DFT results

formula	symmetry	system	functional	electronic DOS in a window of about ±0.4 eV centered on the Fermi energy [states/eV per atom]
V₄NiGaC₂	P-6m2, hexagonal	-	LDA	0.619
Ti₃Sn	Pm-3m, cubic	-	HSEsol	0.908
SrPd4Bi2	I4/mcm	neutral H interstitial, 28-atom cell	AM05	0.466
LaPtAs	P6₃/mmc, hexagonal	neutral boron interstitial defect, periodic cell with 24 atoms	r2SCAN+SOC	0.303